First-principles data

compound, space group, functional, shear modulus (VRH average) [GPa], VRH-averaged elastic modulus E [GPa], ν_VRH, longitudinal acoustic velocity (polycrystalline average) [km/s], "speed of sound (shear waves, polycrystal) [km/s]"
ordered Ge0.25Si0.75O2, "Cmmm, orthorhombic", r2SCAN, 203.8, 497.2, 0.220, 10.85, 6.498